Ta₁₀SiGe (C2/m, monoclinic) / r2SCAN / compression modulus: 203 GPa
CdGdPtGe₂ (I4̄m2, tetragonal) / SevenNet-l3i5 (machine-learned potential) / compression modulus: 96 GPa
LiCuAl2SeTe3 (P1) / PET-MAD-S 1.6 (machine-learned potential) / compression modulus: 43 GPa
TiNiCuAl (P-6m2) / EAM (force field) / compression modulus: 78 GPa
YTl₂BiSe₂S₂ (P2/m, monoclinic) / PBEsol / compression modulus: 46 GPa
Ba₂FeCd (R3m, rhombohedral) / MACE-MPA-0 (machine-learned potential) / compression modulus: 12 GPa
Ba₂LuAuO₆ (Fm3̄m, cubic) / PBEsol / compression modulus: 148 GPa
SrTiNiAs₂ (I4̄m2, tetragonal) / PET-OMat-S (machine-learned potential) / compression modulus: 65 GPa
TaPt2Cu (Pmmm) / EAM (force field) / compression modulus: 206 GPa
In₂SiO (I4̄2d, tetragonal) / PBEsol / compression modulus: 73 GPa
CsKPdICl3 (Pm) / HISS / compression modulus: 11 GPa
NbReS₃Se (P3m1, trigonal) / rVV10 / compression modulus: 53 GPa
MoPd5 (Cmmm) / MACE-MPA-0 (machine-learned potential) / compression modulus: 184 GPa
Au₂Cu₂SnIn (I4mm, tetragonal) / PBEsol / compression modulus: 114 GPa
Mo₃Ag (Cmmm, orthorhombic) / r2SCAN / compression modulus: 212 GPa
Ti₂NbGa (Fm3̄m, cubic) / PET-OMat-S (machine-learned potential) / compression modulus: 127 GPa
Sr₂Pd₃In (R3̄m, rhombohedral) / PBEsol / compression modulus: 80 GPa
CaMg6Sc (P-6m2) / PBEsol / compression modulus: 38 GPa
GaAl₅SbAs₅ (P3m1, trigonal) / PBEsol / compression modulus: 67 GPa
Mg₂ScSn (P4/mmm, tetragonal) / PET-OMAD-S (machine-learned potential) / compression modulus: 54 GPa
TiZr2Se3S3 (P1) / rVV10 / compression modulus: 37 GPa
LiInSnTe3Se (P1) / PBEsol / compression modulus: 22 GPa
CaBiS2Br (C2/m) / MACE-MPA-0 (machine-learned potential) / compression modulus: 29 GPa
Nb₂Pt₃ (I4/mmm, tetragonal) / PET-OMat-S (machine-learned potential) / compression modulus: 216 GPa
Fe₅Ga (C2/m, monoclinic) / PBEsol / compression modulus: 194 GPa
Pb₅Se₄Te (C2/m, monoclinic) / HISS / compression modulus: 51 GPa
TiTaMoIr (F4̄3m, cubic) / PBEsol / compression modulus: 254 GPa
Ru3Pt (Pm-3m) / PET-OMAD-S (machine-learned potential) / compression modulus: 309 GPa
HfRhSi₂ (Pmn2₁, orthorhombic) / PET-OMat-S (machine-learned potential) / compression modulus: 169 GPa
Nb₃MoRu₂ (Cmmm, orthorhombic) / PBEsol / compression modulus: 250 GPa
CsVCl₆ (R3̄, rhombohedral) / LDA / compression modulus: 23 GPa
CdHg₄S₃Te₂ (R3m, rhombohedral) / PET-MAD-S 1.6 (machine-learned potential) / compression modulus: 45 GPa